Crystal  Space group  Theory  Remark  Energy of formation [eV/atom]
Ta7Ni  Im-3m  PET-OMat-S (machine-learned potential)  -  0.01
CoCu3Al6  P3m1  PET-OMat-S (machine-learned potential)  -  -0.30
ZrGeO4  R-3m  r²SCAN  -  -2.37
Ba3LaZn4  P4/mmm  AM05  doubtful: it includes the strain energy of another functional's geometry  -0.13
NbTaZnSr3O9  P3m1  LDA  doubtful: it includes the strain energy of another functional's geometry  -3.14
Ni2IrSi6  I4/mmm  r²SCAN  -  -0.43
Ta2Cr  I4/mmm  HSE06  -  0.26
Rb2Cd2PBi  P4mm  GGA-PBEsol  -  -0.29
SnTaZrTe6  Cm  optPBE-vdW  -  -0.44
WFeCl7  P1  vdW-DF2  doubtful: it includes the strain energy of another functional's geometry  -1.02
NbTl3O4  I-42m  HSE06  -  -1.56
FeCuCaGe2  I-4m2  GGA-PBEsol  not the ground state  -0.35
Mg2PbS3  P3m1  r²SCAN+rVV10  -  -1.24
SiNiGe  Pnma  LAK  doubtful: it includes the strain energy of another functional's geometry  0.10
ordered FrNa0.5Li0.5S  P-4m2  PET-MAD-S 1.6 (machine-learned potential)  -  -1.25
Co3Pt  P-6m2  mBEEF  doubtful: it includes the strain energy of another functional's geometry  -0.07
VRh7  P-6m2  HSE06  doubtful: it includes the strain energy of another functional's geometry  -0.22
AgHfGe2  P4/nmm  LDA  -  -0.39
In8CoSc2  P4/mmm  MACE-MPA-0 (machine-learned potential)  -  -0.24
VIn2Cl5Br  I4mm  r²SCAN  -  -1.20
Cr2Mo2C3  C2/m  revTPSS  doubtful: it includes the strain energy of another functional's geometry  -0.08
IrNbSi  F-43m  GGA-PBEsol  -  -0.72
ordered Ga0.5Al0.5P0.5Sb0.5  P2/m  PET-OMAD-S (machine-learned potential)  -  -0.04
NiRu2GeSi2  P4/mmm  rMS-RPBEl  -  -0.44
In3Pt4Y2  P-3m1  AM05  doubtful: it includes the strain energy of another functional's geometry  -0.74
Ge5SnSe4Te2  Pmm2  GGA-PBEsol  -  -0.05
IrCo2Mn3Si6  C2/m  AM05  doubtful: it includes the strain energy of another functional's geometry  -0.62
ordered Zr0.25Ti0.75N  Pm-3m  GGA-PBEsol  -  -1.89
SnRh6Hf  P4/mmm  GGA-PBEsol  -  -0.52
YLiI4  P-1  TM  doubtful: it includes the strain energy of another functional's geometry  -1.61
KTlMnSnI6  R3  LDA  -  -1.12
ordered BiSI0.5Cl0.5  P3m1  r²SCAN+D3(BJ)  -  -0.69